| crystal | system | method | remark | C_Q(¹⁷O) [MHz] |
|---|---|---|---|---|
| a-InGaZnO4 cooled at a rate of 3 × 10¹² K/s | O atom (bonded to 1 In and 2 Ga; 2.84 Å from the defect) at an O vacancy holding one H (charge -1; as H on metal; the missing O was bonded to 1 In, 1 Ga and 1 Zn; nearest metals In at 1.7 Å, Ga at 1.8 Å, Zn at 2.1 Å, Zn at 2.8 Å and Ga at 3.1 Å) | HSE06 on r²SCAN geometries | such values missed their lab check; a learned potential made the glass; metals trap two of the electrons, and in HSE06 such forms are almost never as stable as charge +1 | 4.04 |